{"formula": "rearranged form of fluorinated monoclinic HfO2(-111), with F, then modified (O replaced by 2 F: 0.8 per nm²)", "case": "recoil ejection of HfF3 from the surface, kick along the outward normal to the group HfF3 as a whole, which has 3 Hf-F bonds to the surface and whose Hf lies 1.07 Å below the highest atom, 1.31 nm² cell at 0 K", "xc": "r²SCAN molecular dynamics", "remark": "not checked against measurements; it probably comes clear as an ion, and the cost of making it neutral is counted; may be off, as the trajectory didn't conserve energy well; the threshold for a recoil of one of its atoms alone could be quite different", "threshold recoil energy [eV]": 9.31, "recoil-threshold to frozen-atom-removal energy ratio": 1.02}
{"formula": "(100) face of Si0.5Ge0.5 with a dimer reconstruction of 2×1 periodicity and one chemisorbed hydrogen per dimer atom", "case": "recoil ejection of Ge from the surface, kick along the outward normal to the Ge atom, which has 3 Ge-Ge and 1 Ge-Si bonds to the surface and lies 2.66 Å below the highest atom, 1.22 nm² cell at 0 K", "xc": "r²SCAN molecular dynamics", "remark": "not checked against measurements; it probably has to squeeze past another atom; a weaker kick sends it skimming sideways, and might free it in the end", "threshold recoil energy [eV]": 10.9, "recoil-threshold to frozen-atom-removal energy ratio": 1.40}
{"formula": "surface formed when 5.1 Br atoms per nm² are added to clean Si(100) with p(2×2) dimer buckling", "case": "recoil ejection of Br from the surface, kick along the outward normal to the Br atom, which has 1 Br-Si bond to the surface and is outermost, 1.18 nm² cell at 0 K", "xc": "r²SCAN molecular dynamics", "remark": "this method missed its lab check on differences between elements' cohesive energies", "threshold recoil energy [eV]": 4.78, "recoil-threshold to frozen-atom-removal energy ratio": 1.34}